First-principles data

According to r²SCAN, NiIr (C2/m) has a stiffness coefficient c44 of 181 GPa, a stiffness coefficient c55 of 118 GPa, a stiffness coefficient c66 of 130 GPa, a stiffness coefficient c15 of 9.6 GPa, a stiffness coefficient c25 of 19.7 GPa and a stiffness coefficient c35 of -65.0 GPa.